At the r2SCAN+U+rVV10 level, tetragonal Cu₂CaO₄ in No. 88 shows a mass density of 5.08 g/cm³ and an energy above the convex hull of competing phases of -49 meV/atom.